Calculated properties

At the PBE level, Hf4AuCuAl6 (#12) shows an electronic density of states near the Fermi level (within about 0.4 eV) of 0.640 states/eV per atom.